Computed values

[r2SCAN+rVV10] amorphous HfO₂ with 6.7 OH/nm², reaction SiMe3(NHSiMe3) → SiMe3* + NHSiMe3* (SiMe3(NHSiMe3) = hexamethyldisilazane), 1.19 nm² surface unit cell (remark: this method missed its lab check on barriers; one patch of a glass that a learned potential made): activation barrier (from the adsorbed state) = 1.21 eV, transition-state energy (relative to the separated reactants) = 0.10 eV
[LAK on r2SCAN geometries] amorphous In-Zn oxide (In:Zn = 1:3), O atom (bonded to 2 In and 2 Zn at 1.94 to 2.15 Å), defect-free, quenched sample 4 (remark: such values missed their lab check; a learned potential made the glass; the sign means little, as η is near 1): quadrupole coupling C_Q of ¹⁷O = -1.94 MHz
[r2SCAN+rVV10] bare Cu(111), surface Cu atom (bonded to 9 Cu, and to Ru of the adsorbate; level with the adsorbate-free surface's top heavy atom) beside reacted tricarbonyl(1,3-cyclohexadiene)ruthenium (split into C8H8O2Ru (on Cu) and CO (on Cu)), coverage 1.14 per nm² (remark: other products may be lower): shortest bond length Cu-Cu = 2.45 Å, longest bond length Cu-Cu = 2.59 Å, bond length Cu-Ru (to the adsorbate) = 2.59 Å
[ωB97M-V/SMD//B3LYP-D4 with 12 explicit outer waters] ligand substitution in water ([Au(H₂O)₂]⁺ + C₂H₇NO ⇄ [Au(C₂H₇NO)(H₂O)]⁺ + H₂O), ligand, in any protonation state: ethanolamine (remark: this method missed its lab check; the method's mean absolute error on like measurements is 1.8 log units): log10 of the binding constant at 25 °C = 9.8, standard Gibbs energy of reaction at 25 °C = -55.7 kJ/mol
[r²SCAN] W vacancy in a stack of amorphous SiO2 between W(110) electrodes with 1.8 more O per nm², in the interfacial atomic layer of the electrode at interface 1, 2 O and 8 W nearest neighbours, areal density 8.8×10¹³ cm⁻² (remark: one site in one model; not checked against measurements): formation energy at the electrode's Fermi level (against bcc W) = 1.28 eV
[RPBE on rev-vdW-DF2 geometries] single Cu atom on freestanding 1H-NbS₂ monolayer with an S divacancy formed by removing the top and bottom S atoms of one column (remark: the same calculation in r2SCAN+rVV10 missed its lab check): binding energy (at its deepest site, against the free atom, positive if bound) = 2.91 eV, energy relative to the free atom (at the transition state for passing through) = -1.43 eV, energy relative to an adatom on the pristine sheet (at its deepest site) = -0.24 eV, energy relative to an adatom on the pristine sheet (at the transition state for passing through) = 1.24 eV
[r2SCAN+rVV10] rock salt AlN with Zn on 18.8% of the cation sites and compensating vacancies on 6.25% of the N sites, stress-free, one quasi-random Al39Zn9N45 cell (remark: the same calculation in HSE06 missed its lab check): calculated band gap (counting any defect levels) = 2.05 eV
[rev-vdW-DF2//r2SCAN+rVV10] Si(001)-(2×1):Cl at an in-plane strain of −3.0%, reaction H(g) + Cl* → HCl(g) (abstraction by a radical) at a surface Si atom, surface cell area 2.22 nm² (remark: not checked against measurements): adsorption energy before reaction (negative if bound) = -0.06 eV, reaction energy (from the separated reactants to the separated products) = -0.52 eV, reaction energy (from the separated reactants to the adsorbed products, before desorption) = -0.74 eV, desorption energy of the gaseous product = 0.22 eV
[r2SCAN+rVV10] the 180° domain wall on (11-20) in wurtzite Al0.750In0.250N, the armchair inversion boundary, one random arrangement of 240 sites (remark: not checked against measurements): wall energy = 311 mJ/m², mean barrier for the wall to move one step, held flat = 291 mJ/m²
[LAK on r2SCAN geometries] non-crystalline InGaZnO₄, In atom (bonded to 5 O at 2.08 to 2.30 Å), melt-quench model no. 8, without defects (remark: such values missed their lab check, which had only other elements; a learned potential made the glass; the sign means little, as η is near 1): quadrupole coupling C_Q of ¹¹⁵In = -219 MHz
[r2SCAN + Boltzmann transport] CsCl-type RuAl(110) with one C adatom per surface cell, slab supercell with a 101 Å² surface area per side (remark: this method missed its lab check on pure metals): diffuseness 1 - p of electron scattering (share of drift momentum lost, 0 if specular) = 0.555, added resistivity times thickness per surface of a thick film (averaged over current directions) = 6.06 μΩ cm nm, added resistivity times thickness per surface of a thick film (current along [001]) = 2.00 μΩ cm nm, added resistivity times thickness per surface of a thick film (current along [1-10]) = 10.11 μΩ cm nm, diffuse-scattering cross-section per defect = 14.5 Å², rise in resistivity times thickness over the clean surface's, scaled to one defect per nm² = 1.58 μΩ cm nm
[HSE] tetragonal germanium dioxide, N–H defect pair (N_O–Hᵢ), charge +1, spin 1/2, about Cs symmetry, nucleus: H with 1 O at 0.99 Å, part of the defect, 2.85 Å from the atom with the most spin: isotropic ¹H hyperfine coupling a = 0.93 MHz, axial ¹H hyperfine coupling b (A∥ = a + 2b) = 2.96 MHz, net spin on the atom (in its Voronoi cell) = 0.000 electrons